Simulation summary

Within HSE06+D3(BJ), S_O near the interface of monolayer MoS2 capped with amorphous HfO2 (1.2 Å into the amorphous HfO2 from interface 1, at a site bonded to 3 Hf) (remark: one site in one model; this method missed its lab check) is found to have an isotropic hyperfine coupling constant A_iso of the 33S nucleus with the most spin density, charge state +1 of 37.1 MHz.